Simulation summary

* triclinic Mo1 Ta5 (space group P-1, triclinic): r²SCAN mean density of states in a window of roughly ±0.4 eV centred on E_F 1.071 states/eV per atom
* tetragonal Cu3 Ge1 Y1 (space group P4mm, tetragonal), cell parameters taken from YPt3Ge: AM05 mean density of states in a window of roughly ±0.2 eV centred on E_F 0.625 states/eV per atom